Computed values

| Compound | Space group | System | Functional | Remark | Result | experiment |
|---|---|---|---|---|---|---|
| antiperovskite CNi3Zn | - | - | DFT (PBEsol) | - | volume 10.3 Å³ per atom | - |
| monoclinic GaS4Sb | P2/m | temperature: 300 | HSE06+D3 | - | lattice thermal conductivity along c at 300 K by the Boltzmann equation in HSE06 2.89 W/(m K) | - |
| monoclinic O4SnZr | P2/c | temperature: 300, grain: 20 | Boltzmann equation in r2SCAN | - | mean lattice thermal conductivity at 300 K by the Boltzmann equation in r2SCAN 12.46 W/(m K); lattice thermal conductivity in its worst direction at 300 K by the Boltzmann equation in r2SCAN 10.16 W/(m K); ratio of the best direction's lattice thermal conductivity to the worst's at 300 K by the Boltzmann equation in r2SCAN 1.36; mean width of the phonons, as a share of their frequency, at 300 K by the Boltzmann equation in r2SCAN 1.35 %; share of the lattice thermal conductivity that is tunnelling between modes at 300 K by the Boltzmann equation in r2SCAN 3.04 %; mean lattice thermal conductivity in r2SCAN at 300 K in grains of 20 nm 4.89 W/(m K) | - |
| monoclinic InS3Y | P2_1/m | - | HSE06 with spin-orbit coupling where it matters, averaged at 300 K, over all directions | - | mean hole mass in HSE06 1.40 mₑ | - |
| TiTaSbO6 | P-1 | (001) surface | r2SCAN meta-GGA | may be polar | surface energy 1.57 J/m² | - |
| Sr4Bi2O | I4mm | - | r2SCAN meta-GGA | - | volume 31.8 Å³ per atom | - |
| pyrite-type NiAs2 | Pa-3 | (100) surface, no spin | r2SCAN meta-GGA | - | surface energy 0.84 J/m² | - |
| tetragonal BeTe2Zn | P-4m2 | - | AMSET without the carriers' screening of phonons (r2SCAN's bands fitted to HSE06's, with spin-orbit coupling) | - | mobility of electrons at 300 K by AMSET 207 cm²/(V s); peak power factor with electrons at 300 K by AMSET 3.8 μW/(cm K²); Seebeck coefficient with 10¹⁹ electrons per cm³ at 300 K by AMSET -164 μV/K; peak figure of merit with electrons at 300 K for an assumed lattice 0.11; mobility of electrons at 300 K by AMSET along the second-best axis 168 cm²/(V s); rate at which polar phonons scatter electrons in the pure crystal at 300 K 24.2 per ps | - |
| high-temperature BaGeO3 | - | - | r2SCAN meta-GGA | - | lattice thermal conductivity along a at 300 K by the Boltzmann equation in r2SCAN 1.96 W/(m K); lattice thermal conductivity along b at 300 K by the Boltzmann equation in r2SCAN 1.42 W/(m K); lattice thermal conductivity along c at 300 K by the Boltzmann equation in r2SCAN 1.07 W/(m K); free path beyond which half of the heat is carried at 300 K by the Boltzmann equation in r2SCAN 15.6 nm; mean lattice thermal conductivity with one isotope of each element at 300 K by the Boltzmann equation in r2SCAN 1.49 W/(m K); share of the heat-carrying phonons' scattering that is by four-phonon collisions at 300 K by the Boltzmann equation in r2SCAN 14.4 % | - |
| hexagonal Si2Ta | - | - | r2SCAN meta-GGA | - | magnetic moment 0.00 μB per atom | - |
| wurtzite BrLi | - | - | r2SCAN meta-GGA | - | density 2.88 g/cm³; energy above competing phases -922 meV/atom; cohesive energy 3.20 eV/atom | BrLi (Fm-3m): density 3.464 g/cm³ (298 K), cohesive energy 149 kcal/mol |
| tetragonal AlInSe4Zn | I-4 | (100)-oriented surface | r2SCAN meta-GGA | - | ionization energy 6.10 eV | - |